Computed values

MgHf2Nb3N6 (space group C2/m, No. 12) by r2SCAN -> energy width ΔE of the hyperbolic window 0.60 eV, average imaginary part of the interband relative permittivity (800–2500 nm) 29
La5AuSe4 (space group Immm, No. 71) by r²SCAN+rVV10 -> energy width ΔE of the hyperbolic window 0.00 eV, average imaginary part of the interband relative permittivity (800–2500 nm) 27